crystal; symmetry; case; theory; remark; formation energy [eV/atom]; experimental value
BN; F-43m; -; DFT (PBE); -; -1.2; formation enthalpy = -266.8 kJ/mol (cubic (c-BN), 298 K, fluorine combustion calorimetry)
monoclinic TaMoGe2Si2; C2/m; -; DFT (PBE); doubtful: it includes the strain energy of another functional's geometry; -0.2; -
orthorhombic ordered HfGe0.5Si0.5O4; Imm2; -; DFT (PBEsol); -; -2.8; -
tetragonal ordered Mg0.5Cd0.5GeP2; I-4; -; DFT (PBE); doubtful: it includes the strain energy of another functional's geometry; -0.2; -
orthorhombic TiVSi4; Amm2; -; MACE-MPA-0 (machine-learned potential); -; -0.4; -
orthorhombic Hf3Ge3N4O6; Amm2; -; r²SCAN+rVV10; -; -1.9; -
Mn2AlSb; P21; -; revPBE; doubtful: it includes the strain energy of another functional's geometry; 0.0; -
tetragonal ordered Ba0.5Sr0.5Ti0.5Hf0.5O3; I-4; -; RPBE; doubtful: it includes the strain energy of another functional's geometry; -3.0; -
rhombohedral ordered NaTa0.5Nb0.5O3; R-3; -; MACE-MPA-0 (machine-learned potential); -; -2.7; -
rhombohedral ordered Mg0.5Zn0.5Si0.5Ge0.5O3; R3; -; DFT (PBEsol); -; -2.3; -
monoclinic ordered Ga0.25Al0.75As0.75Sb0.25; Cm; -; DFT-LDA; -; -0.3; -
rhombohedral CaTlScN2; R3m; -; rev-vdW-DF2; doubtful: it includes the strain energy of another functional's geometry; -0.9; -
monoclinic ordered NaBiS1.5Te0.5; Cm; -; DFT (PBE); -; -0.7; -
rhombohedral ordered Na0.5Li0.5NbO3; R3; -; DFT (PBEsol); -; -2.6; -
orthorhombic ordered Mg0.25Zn0.75O; Amm2; -; DFT (PBE); -; -1.7; -
monoclinic ordered Mg0.5Cd0.5ZnSiO4; C2; -; DFT (PBEsol); -; -2.2; -
trigonal magnesium germanium nitride (MgGeN2); P3m1; -; DFT (PBEsol); -; -0.5; -
palladosilicide (palladium silicide); -; -; DFT (r2SCAN); doubtful: it includes the strain energy of another functional's geometry; -0.7; formation enthalpy = -240.2 kJ/mol, or -0.8297 eV/atom
cubic LaY3N4; Pm-3m; -; MACE-MPA-0 (machine-learned potential); -; -1.6; -
2H-WTe2; P63/mmc; -; PET-OMat-S (machine-learned potential); doubtful: it includes the strain energy of another functional's geometry; -0.1; WTe2 (Pmn21): formation enthalpy = -38 kJ/mol (single crystal, 298.15 K, fluorine combustion calorimetry)
NaTl-type LiZn; Fd-3m; -; DFT (PBEsol); -; -0.2; -
cubic IrSn2; Fm-3m; -; DFT-LDA; doubtful: it includes the strain energy of another functional's geometry; -0.2; -
orthorhombic GeS; Pnma; -; DFT (r2SCAN); doubtful: it includes the strain energy of another functional's geometry; -0.3; formation enthalpy = -69 kJ/mol (orthorhombic)
2H-vanadium disulfide; -; nanosheet, 1-layer; PBE+D3(BJ); -; -0.9; -
rhombohedral InSbTe3; R3m; -; PBE+D3(BJ); -; -0.2; -
monoclinic ordered Ga0.6Al0.4As0.6P0.4; Cm; -; PET-OMAD-S (machine-learned potential); -; -0.4; -
zinc-blende aluminum phosphide; F-43m; -; PET-OMAD-S (machine-learned potential); -; -0.6; formation enthalpy = -166.5 kJ/mol (single crystal, 298 K)
orthorhombic PtCoCuNi5; I2_12_12_1; -; DFT (PBE); -; 0.0; -
ZnGeSn2O6; R3; -; DFT (PBEsol); -; -1.5; -
CoAg; P-6m2; -; MACE-MPA-0 (machine-learned potential); -; 0.5; -
monoclinic ordered Si0.75Ge0.25PBr; C2; -; DFT-LDA; doubtful: it relaxed to a cell whose proportions differ from the given one's by over 8%; -0.1; -
AuCu2Sn; Ama2; -; DFT (PBE); -; 0.0; -